First-principles data

AlB3O6 in #5 was studied in diffusion Monte Carlo on cohesion (with LDA's fixed nodes, against r²SCAN), where its DMC correction to the cohesive energy equals -0.01 eV atom⁻¹.
LiAlZr2S6 in #162 was studied in r²SCAN+rVV10, where its E_form equals -1.61 eV atom⁻¹.
Within r2SCAN, Lu2HfO4S in #38 is found to have an E_form of -3.55 eV atom⁻¹.
chalcopyrite BeCN2 was studied in r2SCAN, where its density equals 3.34 g/cc and its cohesion energy equals 5.71 eV atom⁻¹.
NaTl2LaF6 in #15 was studied in r²SCAN+rVV10, where its density equals 6.44 g/cc and its cohesion energy equals 4.62 eV atom⁻¹.
NiFeF7 in P-1 was studied in r2SCAN, where its E_form equals -2.03 eV atom⁻¹.
Heusler Ru2TaGa in #225 was studied in PBE, where its total magnetic moment per atom equals 0.00 Bohr magnetons per atom.
Within a fit to the RPA's screening (on r²SCAN's bands), Rb2CuInCl6 in #225 is found to have an inverse screening length of 1.20 Å⁻¹.